Computed values

GaAlAsSb(112̄0) surface (space group P3m1), d_slab = 6.3 Å / DFT-PBEsol / E_surf 0.56 J/m^2
magnesium tantalate(0 0 1) surface (space group P4₂/mnm), d_slab = 4.6 Å / CHGNet 0.3.0 (machine-learned potential) / E_surf 2.23 J/m^2